At the PBEsol level, BiCuCoSn in P3m1 shows a D(E) averaged from about 0.2 eV below to about 0.2 eV above EF of 0.622 states/eV per atom, an average vF of 4.918 10⁵ m/s, an isotropically averaged Drude plasma energy of 4.834 eV, a basal-plane Drude plasma energy ħω_p of 5.395 eV, a Drude ħω_p (c-axis component) of 3.450 eV and a ρ0λ averaged over transport directions of 11.26 10⁻¹⁶ Ω m².
According to LDA, CrTaTe4 in P2/m (-2% uniaxial strain along [010]) has a D(E) averaged from about 0.2 eV below to about 0.2 eV above EF of 0.398 states/eV per atom, a spin polarization near the Fermi level of -6.25 % and a max. atomic spin moment ms of 2.649 μ_B.
At the r²SCAN level, SrBa2F6 in No. 164 shows a cell volume per atom of 19 A^3/atom.
According to PBEsol+D3, CuAu-I Al0.5In0.5As (uniaxial strain ∥ [110]: +1.6%) has a calculated Eg^dir of 0.698 eV.